Computed values

| Formula | Symmetry | Case | Method | Remark | Result |
|---|---|---|---|---|---|
| ZrMn₂Pd₉ | P4/mmm, tetragonal | point defect Ag_Pd (site 4 of 4), 1 in 18 | PET-OMat-S (machine-learned potential) | - | substitution energy 0.45 eV |
| PtPdGe2 | Pmn21 | - | PBEsol | - | volume 16.0 Å³ per atom |
| BaSr₃Ir₄ | Pm, monoclinic | - | PET-OMat-S (machine-learned potential) | - | shear modulus (Hill average) 20.23 GPa; Young's modulus (Hill average) 54.15 GPa; highest zone-centre vibration of the computed cell 257.5 cm⁻¹; energy of mixing from BaIr and SrIr in the Pnma structure 7.594 meV/atom; Poisson's ratio (Hill average) 0.339; longitudinal speed of sound in a polycrystal 3.161 km/s |
| La₂Ir₄InGa₃ | P4̄m2, tetragonal | - | PBEsol | - | density of states within about 0.4 eV of the Fermi level 0.490 states/eV per atom; shear modulus (Hill average) 35.83 GPa; Young's modulus (Hill average) 99.11 GPa; elastic constant C11 189.7 GPa; elastic constant C12 101.5 GPa; elastic constant C13 122.8 GPa |
| Ru₆GeSi₅ | Pmmm, orthorhombic | point defect Mn_Ru (14-fold site), 1 in 12 | r2SCAN | - | density of states within about 0.4 eV of the Fermi level 0.179 states/eV per atom |
| Sn4SeSTe2 | Pm | - | revPBE0 | - | theoretical band gap 1.52 eV |
| WPt₂Ni₂ | C2/m, monoclinic | neutral point defect Hᵢ, 30-atom cell | PBEsol | - | density of states within about 0.4 eV of the Fermi level 0.788 states/eV per atom |
| Ge₄SeTe₃ | Cm, monoclinic | point defect P_Se, 1 in 4 | SevenNet-0 (machine-learned potential) | - | substitution energy 0.71 eV |
| YMnC₂ | P6₃/mmc, hexagonal | (112̄0)-oriented surface, 8.4 Å film | r2SCAN | - | theoretical band gap 0.00 eV |
| Zr₂ZnIn | Pmmm, orthorhombic | - | WC | - | volume 19.7 Å³ per atom |
| Ta2NbAsP2 | Amm2 | (110) surface, 9.5 Å film | r2SCAN | - | surface energy 2.78 J/m² |
| Ba2LaO3 | Immm | - | r2SCAN | - | lattice constant a 3.768 Å; lattice constant b 5.368 Å; lattice constant c 11.59 Å; density 6.541 g/cm³; mean distance to the nearest neighbour 2.590 Å; shortest distance between two atoms 2.483 Å |
| SiGe₅C₄ | Cm, monoclinic | - | r2SCAN | - | density 5.504 g/cm³; mean distance to the nearest neighbour 2.004 Å; lattice constant a 17.72 Å; lattice constant b 3.283 Å; lattice constant c 4.725 Å; β of the conventional cell 105.3 ° |
| Pd₅InSe | P4/mmm, tetragonal | point defect Sc_In, 1 in 4 | PBEsol | - | substitution energy -1.56 eV |
| epsilon-molybdenum trioxide | - | point defect Co_Mo, 1 in 8 | rVV10 | - | net spin moment of the cell 3 μB; largest spin moment on one atom 1.183 μB |
| Ba₃Cr₂S₆ | R3̄c, rhombohedral | - | PBEsol | not the ground state | largest spin moment on one atom 2.791 μB |
| TaPt₂S₃Se₃ | P3m1, trigonal | neutral point defect S_Se (site 2 of 3), 36-atom cell, from the pure elements | HSE06+D3(BJ) | doubtful: it includes the strain energy of another functional's geometry | formation energy -0.36 eV |
| SrMgAg₅ | I4̄m2, tetragonal | (100)-oriented surface, 7.2 Å film | r2SCAN | doubtful | work function 3.95 eV |
| MnPt₅P | P4/mmm, tetragonal | point defect Au_Pt (11-fold site), 1 in 20 | HSE06 | doubtful | net spin moment of the cell 19.6 μB |
| Hf4C3O | Cmmm | B substituting for C (site 1 of 2), 1 in 12 | r2SCAN+D3(BJ)+SOC | - | density of states within about 0.4 eV of the Fermi level 0.217 states/eV per atom |
| BaPt₄In | F4̄3m, cubic | neutral point defect Heᵢ, 24-atom cell, from the pure elements | HSE06 | doubtful: it includes the strain energy of another functional's geometry | formation energy 2.71 eV |
| Na₂AgP | Cmcm, orthorhombic | point defect Ca_Na, 1 in 16 | r2SCAN+rVV10 | - | substitution energy -0.51 eV |
| RbSr₂TaO₅ | Immm, orthorhombic | (010)-oriented surface, 6.2 Å film | HSE03+SOC | - | theoretical band gap 3.10 eV |
| CsNa₂H₂F | Immm, orthorhombic | neutral point defect V_H, 30-atom cell, from the pure elements | PBEsol | - | formation energy 1.06 eV |